DFT results

When Y8ZnAl2 (P-1) is calculated with DFT (PBEsol), the density of electronic states g(E) within roughly 0.4 eV on either side of the Fermi level is 1.059 states/eV per atom.

When a neutral missing Se atom (site 4 of 5) in NbW3S3Se5 (Pm) (24-atom cell) is calculated with rVV10 (remark: doubtful: the average over energy may be far from the value at the Fermi level itself, and can even change the other way), the density of electronic states g(E) within roughly 0.4 eV on either side of the Fermi level is 0.218 states/eV per atom.

We ran SG4 on neutral Fe on the vanadium site in Ti2V3Fe (R-3m) (24-atom cell) and found that its density of electronic states g(E) within roughly 0.4 eV on either side of the Fermi level is 0.882 states/eV per atom.

We ran HSE06 hybrid DFT on Ni-site Co (8-fold site) in Hf2IrNi3Si4 (P-4m2) (1 in 12) and found that its density of electronic states g(E) within roughly 0.4 eV on either side of the Fermi level is 0.216 states/eV per atom.

We ran r2SCAN meta-GGA on neutral interstitial Y in Y2ZnAl (Amm2) (24-atom cell) and found that its density of electronic states g(E) within roughly 0.4 eV on either side of the Fermi level is 0.798 states/eV per atom.

We ran r2SCAN meta-GGA on Zr substituting for Hf (site 1 of 2) in Hf2TiN3 (P21/m) (12.5% Zr) and found that its density of electronic states g(E) within roughly 0.4 eV on either side of the Fermi level is 0.357 states/eV per atom.

We ran r²SCAN+D3(BJ) on InSbTe3 (Cm) and found that its density of electronic states g(E) within roughly 0.4 eV on either side of the Fermi level is 0.147 states/eV per atom.

When In-site Cd in InBiO2 (R-3m) (1 in 7) is calculated with r2SCAN meta-GGA, the density of electronic states g(E) within roughly 0.4 eV on either side of the Fermi level is 0.131 states/eV per atom.

When W2TiMoS8 (P3m1) is calculated with BEEF-vdW, the density of electronic states g(E) within roughly 0.4 eV on either side of the Fermi level is 0.151 states/eV per atom.

We ran DFT (PBEsol) on Fe substituting for Ni in NiCr2O4 (I41/amd) (1 in 4) and found that its density of electronic states g(E) within roughly 0.4 eV on either side of the Fermi level is 0.957 states/eV per atom, its spin polarisation near the Fermi level is 5.26 %, its total spin magnetic moment of the cell is 30.08 μ_B and its maximum atom-resolved spin moment is 3.451 μ_B.

We ran DFT (PBEsol) on VTaC2 (C2/m) and found that its density of electronic states g(E) within roughly 0.4 eV on either side of the Fermi level is 0.441 states/eV per atom, its polycrystalline shear modulus in the Voigt-Reuss-Hill approximation is 216.1 GPa, its E_VRH is 530.2 GPa, its Poisson's ratio (Hill) is 0.227, its longitudinal sound velocity v_l (polycrystalline) is 7.559 km/s and its transverse elastic wave velocity in the polycrystal is 4.493 km/s.

We ran DFT (PBEsol) on a neutral Mo vacancy (site 2 of 2) in Mo2Rh3Co3 (P-6m2) (24-atom cell) and found that its density of electronic states g(E) within roughly 0.4 eV on either side of the Fermi level is 1.007 states/eV per atom, its spin polarisation near the Fermi level is -22.62 %, its total spin magnetic moment of the cell is 8.739 μ_B and its maximum atom-resolved spin moment is 1.179 μ_B.

We ran r2SCAN meta-GGA on Li substituting for Ni in NbFeIrNi (Pmmm) (1 in 8) and found that its density of electronic states g(E) within roughly 0.4 eV on either side of the Fermi level is 0.486 states/eV per atom, its spin polarisation near the Fermi level is -37.37 %, its total spin magnetic moment of the cell is 13.82 μ_B and its maximum atom-resolved spin moment is 2.472 μ_B.

We ran HSE12s on AuNiBi (F-43m) and found that its density of electronic states g(E) within roughly 0.4 eV on either side of the Fermi level is 0.345 states/eV per atom.

We ran r2SCAN meta-GGA on Mg2La (P6_3/mmc) and found that its density of electronic states g(E) within roughly 0.4 eV on either side of the Fermi level is 0.963 states/eV per atom.

When In-site Hg in HfIn2 (P4/mmm) (1 in 16) is calculated with r²SCAN+D3(BJ)-ATM+SOC, the density of electronic states g(E) within roughly 0.4 eV on either side of the Fermi level is 0.661 states/eV per atom.

When a neutral missing Sb atom (5-fold site) in BaAg3Sb2 (P-1) (24-atom cell) is calculated with r2SCAN meta-GGA, the density of electronic states g(E) within roughly 0.4 eV on either side of the Fermi level is 0.239 states/eV per atom.

When Pt-site Au (site 2 of 2) in D0a NbPt3 (1 in 24) is calculated with r²SCAN+SOC, the density of electronic states g(E) within roughly 0.4 eV on either side of the Fermi level is 0.542 states/eV per atom.

When Sc2AuAg3 (P4mm) is calculated with TASK, the density of electronic states g(E) within roughly 0.4 eV on either side of the Fermi level is 0.339 states/eV per atom.

When InPd4Sb3 (Imm2) is calculated with r²SCAN+SOC, the density of electronic states g(E) within roughly 0.4 eV on either side of the Fermi level is 0.420 states/eV per atom.

We ran r²SCAN+SOC on Y2Pt2Pd4B (I4/mmm) and found that its density of electronic states g(E) within roughly 0.4 eV on either side of the Fermi level is 0.338 states/eV per atom.

When neutral interstitial Nb in NbWV2S8 (Pmm2) (24-atom cell) is calculated with DFT-LDA, the density of electronic states g(E) within roughly 0.4 eV on either side of the Fermi level is 0.324 states/eV per atom, the total spin magnetic moment of the cell is 0.000 μ_B and the maximum atom-resolved spin moment is 0.000 μ_B.

When O substituting for N in Zr3Zn3N (Fd-3m) (1 in 4) is calculated with SOGGA (remark: doubtful: the average over energy may be far from the value at the Fermi level itself, and can even change the other way), the density of electronic states g(E) within roughly 0.4 eV on either side of the Fermi level is 0.654 states/eV per atom.

When Sc-site Hf (12-fold site) in Sc4O (Pm-3m) (1 in 32) is calculated with DFT-LDA, the density of electronic states g(E) within roughly 0.4 eV on either side of the Fermi level is 1.382 states/eV per atom.